{"compound": "Ca3Y3MgTe8", "space_group": "R-3m", "method": "r2SCAN+rVV10", "3d-projected local density of states at the Fermi level per eV per calcium atom": 0.25, "4d-projected local density of states at the Fermi level per eV per yttrium atom": 0.73, "5s-projected local density of states at the Fermi level per eV per tellurium atom": 0.001, "5p-projected local density of states at the Fermi level per eV per tellurium atom": 0.029}